First-principles data

## amorphous InGaZnO4 of low density (5.53 g/cm³), Ga atom (bonded to 4 O; 2.66 Å from the defect) at an O vacancy holding two H (charge 0; as two H on metals; the missing O was bonded to 2 In, 1 Ga and 1 Zn; nearest metals Ga at 1.7 Å, Zn at 2.1 Å, In at 2.5 Å, In at 2.8 Å and Ga at 2.9 Å)
r2SCAN results
remark: such values missed their lab check; a learned potential made the glass
⁷¹Ga quadrupolar coupling constant C_Q: 15.9 MHz
electric-field-gradient (EFG) asymmetry η: 0.81